Computed values

r2SCAN+rVV10 predicts that a free-standing (101) film of 3 cation layers cut from tetragonal (P42/nmc) HfO2 (indexed on a 3.6 × 3.6 × 5.2 Å cell, bare) (remark: not checked against measurements) has a longitudinal surface stress along the 7.13 Å edge of the surface cell (negative if compressive) of 6.19 N/m, a surface stress in the in-plane direction orthogonal to the 7.13 Å edge of the surface cell (positive values tensile) of 5.33 N/m and a shear surface stress abs(f12) (axis 1 along the 7.13 Å lattice vector) of 0.00 N/m.